Calculated properties

Q: What does r²SCAN give for a (010)-oriented Nb1 O6 Ru2 surface (Pmmn, orthorhombic) (slab: large)?
A: The adsorption energy of H by r2SCAN is 0.11 eV.

Q: What does r2SCAN+D4 give for Bi2 Sb2 Te3 (R-3m, rhombohedral)?
A: The mean surface energy of the equilibrium shape is 0.29 J/m², the share of the equilibrium shape on its main form of face is 48 %, the flatness of the equilibrium shape is 2.44, the elongation of the equilibrium shape is 1 and the formation energy of a 5 nm particle is -0.082 eV per atom.

Q: What does r²SCAN give for Ge2 Na4 Se1 (Imma, orthorhombic) (NM calculation)?
A: The formation energy is -0.62 eV/atom.

Q: What does r2SCAN+rVV10 give for ordered Sr0.5Ca0.5HfO3 (R3, rhombohedral)?
A: The formation energy is -3.69 eV/atom.

Q: What does DD-r2SCANH with spin-orbit coupling give for Al14 As3 P11 (P3, trigonal)?
A: The excess of the least direct gap over the band gap by DD-r2SCANH is 0.27 eV.

Q: What does r2SCAN+rVV10 give for GdSc22CrTe12Se24 (Pmm2)?
A: The density is 4.81 g/cm³, the energy above competing phases is 48 meV/atom and the cohesive energy is 4.98 eV/atom.

Q: What does HSE06 give for B5 Be2 Cu5 Te12 (I-4, tetragonal)?
A: The theoretical least direct gap is 1.96 eV.

Q: What does r2SCAN+rVV10 give for Au1 Sr1 (Cmcm, orthorhombic)?
A: The theoretical band gap is 0.00 eV.